DFT results

formula	space group	case	method	remark	result
rhombohedral Bi2Se3	R-3m	Gd on Bi's site	DD-RSH-CAM	this method missed its lab check	only stable charge 0.00 e
alpha-Al2O3	R-3c	Cl on O's site next to Cl on O's site, charge +1, spin 1/2, about C1 symmetry, nucleus: Cl with 3 Al at 2.13 to 2.28 Å, part of the defect, 2.86 Å from the atom with the most spin	PBEsol on HSE06 geometries	this charge is never the stable one	quadrupole coupling eQVzz/h of ³⁵Cl -17.2 MHz; net spin on the atom (in its Voronoi cell) 0.001 electrons
H loss from cyclo[CH(CH₃)CH₂CH₂CH₂CH₂]* to the surface, giving cyclo[C(CH₃)CH₂CH₂CH₂CH₂]* + H*, on Hf/N-terminated HfN(100)	-	-	rev-vdW-DF2	this method missed its lab check	activation barrier from the adsorbed reactant 1.49 eV; energy of the transition state relative to the gas-phase reactant 0.92 eV
WN	Pm-3m	Re on W's site, rich limits set by the pure elements or spontaneous vacancies, ignoring other compounds	PBEsol on r2SCAN geometries	not checked against measurements	solution energy (W-rich, Re from bulk Re) 0.73 eV; solution energy (N-rich, Re from bulk Re) -0.36 eV
elemental ruthenium (Ru)	P6₃/mmc	S–vacancy complex, vacancies in thermal equilibrium, S₂ partial pressure of 1 bar, neglecting compound formation	r2SCAN+rVV10 on rescaled r2SCAN geometries	not checked against measurements	log10 of the solubility in S atoms per host atom (100 °C) -18.8; log10 of the solubility in S atoms per host atom (400 °C) -12.0; log10 of the solubility in S atoms per host atom (800 °C) -8.7
bcc Mo Σ13 (431)[-111] symmetric tilt grain boundary containing Bi	-	solute on the Mo site 1.7 Å away from the interface plane, boundary area of 1.01 nm² per solute atom	DFT (r2SCAN)	this method missed its lab check	segregation energy from a substitutional site in bulk Mo (negative if bound) -0.61 eV
amorphous SiO2 with 4.1 F per nm²	-	etch step (*O)2SiF2 + ClF3(g) → (*O)SiF3 + *OClF2 (ClF3 breaking the Si-O back bond), at the Si that starts bonded to F at 1.56, F at 1.58, O at 1.60 and O at 1.61 Å, whose 1.61 Å bond breaks, 1.45 nm² cell	rev-vdW-DF2//r2SCAN+rVV10	not checked against measurements; one patch of a glass that a learned potential made; one site of one small amorphous model; the surface is metastable, as it has a lower form	adsorption energy before reaction (negative if bound) -0.43 eV; reaction energy (from the separated reactants to the product) -0.18 eV
Hf(NMe2)4 adsorbed on fluorinated monoclinic ZrO2(001), with 7.5 bridging F per nm²	-	molecular adsorption, coverage 0.93 nm⁻²	r2SCAN+rVV10	-	net Bader charge on the adsorbate 0.28 e; vacuum level shift on adsorption -1.04 eV
bare GaN(10-10)	-	band of the antisymmetric Si-C stretch of CH3 bonded to Si (mixed with the rock of CH3 bonded to Si; the lower in wavenumber of 2 such; one mode per cell) at the reacting site after the step SiMe3(NMe2) → SiMe3* + NMe2*, 1.0 nm² cell	DFT (PBEsol)	the product may have lower forms	harmonic wavenumber 621 cm-1
clean (111) surface of iridium	-	Cl atom (bonded to In, and to Ir of the surface; one of 2 alike) of intact adsorbed InCl3, adsorbate coverage of 0.98 per nm²	r2SCAN on r2SCAN+rVV10 geometries	at best metastable, as a reacted form is lower	Bader charge of Cl (ground state) -0.48 e; Bader charge of Cl (with the core hole, counting its charge) 0.01 e; adsorbate's gain of Bader electrons with the core hole (which overstates the charge transfer) 0.63
amorphous In-Ga-O with In:Ga = 1:1	-	O atom (neighbours Ga at 1.83 Å (which has 4 O), Ga at 1.86 Å (5 O), Ga at 2.05 Å (5 O); H at 2.28 Å; 2.28 Å from the defect) at interstitial H (charge -1; as H on metal; nearest metals Ga at 1.5 Å, Ga at 1.7 Å, Ga at 2.9 Å, In at 3.0 Å and In at 3.3 Å)	LAK ΔSCF on r2SCAN geometries	not checked against measurements; a learned potential made the glass; usually not the lowest form at this charge; without the cell's charged background, about 0.2 eV higher per unit of positive charge	core-level O 1s binding-energy shift (relative to its element's mean in the defect-free film) 0.02 eV
fourth transition state in the aqueous cleavage of the Ge-O bond of Ge(OH)F2-OSiH3 (a cluster model of SiGe's oxide) by HCl	-	3 further explicit waters, etchant at 1 mol/L, its parts already together, associative path; at this point: Ge-O breaks	ωB97M-V/SMD//B3LYP-D4	-	Ge-O Wiberg bond order (bond to the leaving group) 0.11; intrinsic atomic orbital charge on the central Ge 1.65 e; intrinsic atomic orbital charge on the leaving O -0.85 e
sinoite (disilicon dinitride oxide)	-	cobalt incorporated on the silicon sublattice, M_tot = 6 μ_B at q = +1, M_tot = 5 μ_B at q = 0	HISS	the carrier changes its orbital on the way; such barriers missed their lab check, and real ones can be far lower	classical capture barrier from the configuration-coordinate curves (hole capture at charge 0) 0.03 eV; Marcus capture barrier (hole capture at charge 0) 0.01 eV
Sc-doped antipolar orthorhombic Pbca HfO₂ with 12.5% Sc on the cation sites and 3.12% charge-compensating O vacancies on the O sites	-	on a (111) polar-phase template at +2% epitaxial strain, in its own energetically favored orientation, one Hf₂₈Sc₄O₆₂ quasirandom configuration	DFT-LDA	not checked against measurements	shortest edge of the pseudocubic cell 5.027 Å; middle edge of the pseudocubic cell 5.036 Å; longest edge of the pseudocubic cell 5.200 Å
clean rutile TiO₂(110) slab	-	ordered monolayer of the carboxylic acid C9H18O2 (R-COOH → RCOO* + H*, R = octyl, H* on a surface anion), Γ = 3.49 molecules nm⁻², 2/cell	rev-vdW-DF2	this kind of calculation missed its lab check; sensitive to the slab's thickness	monolayer thickness (from the uncoated surface's top atom to the molecules', not counting H) 8.0 Å
initially bare hexagonal La₂O₃(0001) after adsorption of 5.8 HBr per nm²	-	reaction HBr(g) → HBr(surface, split or whole), surface unit cell of 1.20 nm²	r2SCAN+rVV10	not checked against measurements; a rebuilt layer, which a real surface needn't reach	mean reaction energy (from zero up to this coverage) -2.30 eV; mean reaction energy (from 3.3 per nm² up to this coverage) -2.06 eV
a-InGaZnO (In:Ga:Zn = 2:1:1)	-	In atom (neighbours O at 2.12, 2.18, 2.21 and 2.31 Å; H at 1.74 Å; nearest metal Ga at 3.02 Å; 1.74 Å from the defect) at an O vacancy with one H 2.1 Å away (charge -1; as H on metal; the missing O was bonded to 2 In and 1 Ga; the metals nearest to the vacant site are Ga at 1.5 Å, In at 1.7 Å, In at 2.3 Å, Ga at 3.8 Å and In at 3.9 Å)	r2SCAN ΔSCF	not checked against measurements; a learned potential made the glass; metals trap two of the electrons, and in HSE06 such forms are almost never as stable as charge +1; without the cell's charged background, about 0.2 eV higher per unit of positive charge	core-level In 3d binding-energy shift (relative to its element's mean in the defect-free film) 0.06 eV
melt-quenched amorphous InGaZnO₄ (quench rate 3 K/ps)	-	O atom (bonded to 2 Ga and 1 Zn at 1.84 to 1.93 Å), defect-free, melt-quenched sample 6	LAK on r2SCAN geometries	such values missed their lab check; a learned potential made the glass	quadrupole coupling C_Q of ¹⁷O 4.76 MHz
zirconium(IV) silicate (ZrSiO₄)	I4₁/amd	complex formed by interstitial hydrogen and a missing oxygen atom, charge 0, spin 1/2, about Cs symmetry, nucleus: Zr with 7 O at 2.14 to 2.29 Å, with the most spin	hybrid DFT (HSE06)	this charge is never the stable one	net spin on the atom (in its Voronoi cell) 0.473 electrons; net s spin on the atom (in its PAW sphere) 0.047 electrons; net p spin on the atom (in its PAW sphere) 0.001 electrons; net d spin on the atom (in its PAW sphere) 0.359 electrons; net f spin on the atom (in its PAW sphere) 0.001 electrons
Al₃Ru₂	I4/mmm	Cᵢ diffusion	PBEsol on rescaled r2SCAN geometries	not checked against measurements	migration barrier for diffusion along [001] (without zero-point energy) 1.90 eV; migration barrier for diffusion along [001] (with zero-point energy from r2SCAN) 1.88 eV
cubic boron monoarsenide	-	interstitial hydrogen, charge 0, C3v symmetry, local vibrational mode: the highest of 4, mainly a stretch of B-H	PBEsol at r2SCAN's lattice	rough, as the stretch pulls hard on its neighbours	harmonic wavenumber (64-site cell, one k-point) 2333 cm-1
(Sc, Sb) co-doped anatase TiO₂ (1 Sc_Ti + 1 Sb_Ti in 16 f.u.)	-	lowest-energy config. found, stress = 0, SG Pm, ideal anatase axes a ≤ b	r2SCAN+rVV10	not checked against measurements; includes local shifts around the defects	mean polar displacement of Ti along a 0.000 Å; mean polar displacement of Ti along b 0.004 Å; mean polar displacement of Ti along c 0.004 Å; ionic polarization from formal charges 0.9 μC/cm²
Zn₂SnO₄ (P₄₁₂₂) with Cl at 1.5×10²¹ cm⁻³ on 3.12% of O sites	-	neutral charge state, periodic dopant images, 3 Zn and 1 Sn nearest neighbours, cell held at the pristine r2SCAN lattice, site symmetry 1, SOC neglected	HSE06 on r2SCAN geometries	not checked against measurements	shift of the valence band edge on doping (aligned at the host's cores) -0.054 eV; spectral weight kept by the valence band edge 94 %; share of the valence band edge on Cl 0.9 %; shift of the conduction band edge on doping (aligned at the host's cores) -0.162 eV; spectral weight kept by the conduction band edge 98 %; share of the conduction band edge on Cl 1.5 %
BiSbTe₃	P2/m	copper incorporated on the bismuth sublattice, alloy with ordered site occupancies	DD-RSH-CAM + a hydrogenic model with r2SCAN's band mass	an unsure finite-size correction; spin-orbit coupling matters here, and is left out; less sure for a partly filled d or f shell; this method missed its lab check	transition level above valence band (0/-1) 0.00 eV; transition level below conduction band (0/-1) 0.47 eV; transition level above valence band (-1/-2) 0.00 eV; transition level below conduction band (-1/-2) 0.47 eV